Simulation summary

| Formula | Symmetry | Method | Remark | Calculated direct gap Eg^dir [eV] |
|---|---|---|---|---|
| Ba3DyRhO6 | No. 167 | DFT (r2SCAN) | 4f levels left out | 2.57 |